Crystal  Case  Theory  Remark  log10 γ (reaction probability per gas-phase collision with the surface, no blocking by the layer, 300 °C)
bond-breaking step MoCl4* → MoCl3* + chlorine adatom on molybdenum (110) with a preadsorbed NH density of 10.7 nm⁻²  A = 1.12 nm²  harmonic transition-state theory on RPBE//rev-vdW-DF2  may be too fast, as any rise to the separated fragments isn't counted  -0.4
reaction Rh(EtCp)(cod)* → Rh(cyclo[C(CHCH3)CHCHCHCH])(cod)* + H* on Rh(211) precovered with 1.1 (EtCp) per nm²  1.78 nm² cell, cod: 1,5-cyclooctadiene  harmonic transition-state theory on RPBE//rev-vdW-DF2  may be too fast, as any rise to the separated fragments isn't counted  -26.8
CH3CH2OH* → CH2CH2OH* + H*, Ru(0001), 1.9 chd nm⁻² precoverage  1.59 nm² cell, chd: 1,3-cyclohexadiene  harmonic transition-state theory on r2SCAN+rVV10//rev-vdW-DF2  the same calculation in rev-vdW-DF2 missed its lab check on clean surfaces' barriers; any barrier to entering the layer is left out  -4.2
the reaction IrCp(CO)2* → IrCp(CO)* + CO* on Ir(111) precovered with 5.0 O per nm²  1.61 nm² cell  harmonic transition-state theory on RPBE//rev-vdW-DF2  may be too fast, as any rise to the separated fragments isn't counted  -7.2